Task: estimate the r2SCAN meta-GGA result for an O atom (bonded to 2 In and 1 Ga; 3.02 Å from the defect) at an O vacancy with one H 4.1 Å away (charge -1; as H on metal; the missing O was bonded to 1 In and 2 Ga; the metals nearest to the vacant site are In at 1.6 Å, In at 1.6 Å, In at 2.9 Å, In at 3.2 Å and Ga at 3.5 Å) in amorphous In-Ga oxide (In:Ga = 2:1) (remark: such values missed their lab check; a learned potential made the glass; metals trap two of the electrons, and in HSE06 such forms are almost never as stable as charge +1).
Answer: NQCC C_Q for ¹⁷O 4.47 MHz and electric field gradient asymmetry parameter 0.50

Q: What does r2SCAN meta-GGA give for an O atom (bonded to 2 In and 1 Ga; 3.37 Å from the defect) at an O vacancy holding one H (charge -1; as H on metal; the missing O was bonded to 2 In and 2 Ga; nearest metals In at 1.8 Å, Ga at 2.0 Å, In at 2.1 Å, Ga at 2.5 Å and Ga at 3.7 Å) in amorphous indium-gallium oxide (1:2 In:Ga) (remark: such values missed their lab check; a learned potential made the glass; metals trap two of the electrons, and in HSE06 such forms are almost never as stable as charge +1)?
A: The NQCC C_Q for ¹⁷O is 4.42 MHz and the electric field gradient asymmetry parameter is 0.26.